compound	space group	case	functional	remark	calculated VBM–CBM gap [eV]	experiment
cubic TiGe	F-43m	-	GW (G₀W₀@PBE)	-	0.49	-
monoclinic In2GaAlO6	Cm	(100)-plane biaxial strain: -1.2%	HSE06@PBE	-	3.40	-
BaCa2Ti3O9	Cmmm	-	LDA	-	1.76	-
ordered AlTe0.5Se0.5	-	two-dimensional structure	HSE06	-	2.38	-
monoclinic Sn2HfGeSi2N8	Cm	-	HSE06@PBE	-	2.20	-
Mg4Se3Te	P3m1	-	HSE06@PBE	-	2.47	-
cubic BaTiO3	Pm-3m	started as Pm-3m	PBE0	-	3.83	band gap = 3.41 eV (thermal gap from high-temperature equilibrium conductivity (above 600 C), conductivity minimum vs PO2)
orthorhombic BiSbSe3	Pnma	uniaxial strain ∥ [010]: -3%, transverse dimensions constant	LDA	-	0.76	-
Hf3Ta3Al6C10	P3m1	at 10 GPa	PBEsol	-	0.00	-
BaMnSb2	I4/mmm	-2.4% biaxial strain in the (001) plane	PBE	not the ground state	0.00	-
trigonal HfSTe	P3m1	-	rev-vdW-DF2	-	0.00	-
orthorhombic Ga2Al2P3As	Amm2	-	GW (G₀W₀@PBEsol)	-	2.01	-
rhombohedral Zn2InAl3O8	R-3m	-	LDA	-	2.75	-
rhombohedral CdPbSSe	R3m	(11-20)-plane biaxial strain: +0.5%	PBE	-	0.60	-
monoclinic AuGaI4	C2/m	pressurized to 3 GPa	PBE+D3(BJ)	doubtful: the gap is so narrow that the bands may be crossed or inverted	0.14	-
trigonal Mo3VS4Se4	P3m1	(0001)-plane biaxial strain: +1%	PBE+D2	-	0.00	-